* Ti2Hf3S5Se5 (Cm, #8), atomically thin sheet, 1 monolayer: optB88-vdW electron affinity 5.62 eV
* BiSF, oxygen substituting for sulfur (O_S) in a sheet, 14.3% O substitution: HSE (remark: doubtful) electron affinity 4.86 eV
* GaAgCs2Cl6 (Fm-3m, #225), (110) facet, d_slab = 7.2 Å: DFT-LDA electron affinity 4.74 eV
* MoWSSe3 (Pmc21, #26), atomically thin sheet, 3-layer slab: r²SCAN (remark: doubtful) electron affinity 4.54 eV
* K3BP2 (C2/c, #15), (110) facet, d_slab = 6.2 Å: r2SCAN+D3(BJ) electron affinity 1.25 eV
* Al2In2AsSb3 (P3m1, #156), (11-20) facet, d_slab = 6.6 Å: HSE electron affinity 4.18 eV
* Mo5S7SeTe2 (Cm, #8), atomically thin sheet, 1 monolayer: HISS (remark: doubtful) electron affinity 4.13 eV
* IrSiTe (P21/c, #14), (010) facet, d_slab = 9.4 Å: HSEsol electron affinity 4.79 eV
* Bi2SbGaTe6, atomically thin sheet: r2SCAN+SOC (remark: doubtful) electron affinity 4.85 eV
* W2MoVO8 (Cmm2), (010) surface, 6.8 Å film: r²SCAN electron affinity 5.52 eV
* CaRu2O6 (P-31m), (11-20) surface, 10.4 Å film: HSE electron affinity 4.97 eV
* Zr3TiS8 (R-3m), sheet, 2 layers: r2SCAN+rVV10 electron affinity 5.70 eV